First-principles data

| Crystal | Method | Interfacial energy [J/m^2] |
|---|---|---|
| PtSi on GaP(110) | DFT (r2SCAN) | 0.712 |
| Cu on BAs(001) | DFT (r2SCAN) | 1.10 |
| Sc on Si(111) | DFT (r2SCAN) | -1.19 |
| Na on Ge(001) | DFT (r2SCAN) | -0.0963 |